DFT results

solid Cr(C9H10S)(CO)3 (C9H10S has SMILES CC1SCc2ccccc21), molecular crystal, space group P21, 2 formula units per primitive cell | r2SCAN+rVV10//rev-vdW-DF2 (remark: the same calculation in rev-vdW-DF2 missed its lab check on differences between like compounds) | E_sub (no ZPE or thermal corrections): 126.5 kJ/mol | latent heat of sublimation at 298 K: 120.9 kJ/mol